Computed values

[PBE] In2AlGaN4 (space group Pm): mixing energy relative to InGaN2 and InAlN2 in the Pm structure = 1.037 meV/atom